DFT results

A neutral tellurium-on-cadmium antisite (Te_{Cd}) in CdZn₂STe₂ (space group C222, no. 21) (24-atom cell, from the pure elements) was studied in r2SCAN+D3(BJ)-ATM, where its E_form equals 2.30 eV.

A neutral nickel vacancy defect (Vac_{Ni}) in MgNi (space group P6₃/mmc, no. 194) (36-atom cell, Ni-rich) was studied in r²SCAN, where its E_form equals 1.11 eV.

A neutral Cu vacancy in Ti4Rh5Cu (space group P4/mmm) (40-atom cell, from the pure elements) was studied in optB88-vdW (remark: doubtful: it includes the strain energy of another functional's geometry), where its E_form equals 0.85 eV.

A neutral sulfur-on-aluminum antisite (S_{Al}) in CaCu₂AlS₄ (space group I4̄2m, no. 121) (32-atom cell, from the pure elements) was studied in GGA-PBEsol, where its E_form equals 4.17 eV.

A neutral sulfur vacancy defect (Vac_{S}) (site 2 of 3) in Sn₅S₆Se₄ (space group P3̄m1, no. 164) (45-atom cell, from the pure elements) was studied in r2SCAN+rVV10, where its E_form equals 1.83 eV.

Within rev-vdW-DF2, a neutral selenium-on-sulfur antisite (Se_{S}) (site 5 of 6) in HfSn₃S₆Se₂ (space group P3m1, no. 156) (36-atom cell, from the pure elements) is found to have an E_form of 0.53 eV.

A neutral germanium vacancy defect (Vac_{Ge}) in Co₃GaGe₂ (space group P6/mmm, no. 191) (36-atom cell, from the pure elements) was studied in PET-OMat-S (machine-learned potential), where its E_form equals 2.85 eV.

A neutral magnesium vacancy defect (Vac_{Mg}) in MgScTiS₄ (space group Imma, no. 74) (28-atom cell, from the pure elements) was studied in BEEF-vdW (remark: doubtful: it includes the strain energy of another functional's geometry), where its E_form equals 1.83 eV.

Neutral interstitial bismuth (Biᵢ) in MgInBi (space group F4̄3m, no. 216) (24-atom cell, from the pure elements) was studied in HSE (remark: doubtful: it includes the strain energy of another functional's geometry), where its E_form equals 1.49 eV.

Within GGA-PBEsol, a neutral tellurium vacancy defect (Vac_{Te}) (site 1 of 6) in Bi₂Sb₄Se₃Te₆ (space group P3m1, no. 156) (45-atom cell, from the pure elements) (remark: doubtful: it includes the strain energy of another functional's geometry) is found to have an E_form of 1.55 eV.

Within vdW-DF3-opt1, a neutral tungsten-on-tantalum antisite (W_{Ta}) (site 3 of 3) in Ti₅Ta₅W₂ (space group C2/m, no. 12) (36-atom cell, from the pure elements) (remark: doubtful: it includes the strain energy of another functional's geometry) is found to have an E_form of -0.19 eV.

Within GGA-PBEsol, a neutral nitrogen-on-phosphorus antisite (N_{P}) (next to 4 Al) in In₂Al₂NP₃ (space group P3m1, no. 156) (32-atom cell, from the pure elements) is found to have an E_form of -0.04 eV.

Within MACE-MPA-0 (machine-learned potential), a neutral Au vacancy in Pd5AuIn3 (space group P63/mcm) (36-atom cell, from the pure elements) is found to have an E_form of 0.71 eV.

Within r2SCAN+SOC, a neutral silicon vacancy defect (Va_{Si}) (next to 4 Si, 2 Ta, 1 Ti and 1 V) in TiTa₂VSi₈ (space group C2, no. 5) (36-atom cell, from the pure elements) (remark: doubtful: it includes the strain energy of another functional's geometry) is found to have an E_form of 0.09 eV.

A neutral arsenic vacancy defect (Vac_{As}) in Zr₂Cu₂Si₂AsP (space group P4mm, no. 99) (32-atom cell, from the pure elements) was studied in r2SCAN+SOC (remark: doubtful: it includes the strain energy of another functional's geometry), where its E_form equals 2.45 eV.

Within r²SCAN, a neutral antimony vacancy defect (Vac_{Sb}) (site 2 of 2) in In₂PSb (space group Ima2, no. 46) (32-atom cell, from the pure elements) is found to have an E_form of 1.95 eV.